Crystal; Space group; System; Method; Result
ordered In0.25Al0.75As; P3m1; (11-20) surface, film thickness 8.2 Å; PET-OMat-S (machine-learned potential); surface energy per unit area 0.5 J/m^2
AcBr2I; Cmcm; neutral Br-on-I antisite (Br_I), 24 atoms/cell; HISS; "calculated widest gap in the density of states around EF 4.338 eV; calculated energy of the lowest unoccupied state relative to the highest occupied state 4.338 eV"
Mg12Sc; I4/mmm; Mg-site Zn (Zn_Mg) (10-fold site), 8.33% Zn substitution; DFT (r2SCAN); "lattice constant a 10.03 Å; lattice parameter c 5.710 Å; ⟨d⟩ from the doped site to its 10 NNs 2.908 Å; change in cell volume per atom -4.469 %"
Co3Ag2Cu2; I4mm; -; hybrid DFT (HSE06); "electronic density of states near the Fermi level (within about 0.2 eV) 0.249 states/eV per atom; spin polarization ratio near the Fermi energy -16.36 %; maximum atom-resolved spin moment 2.221 μ_B"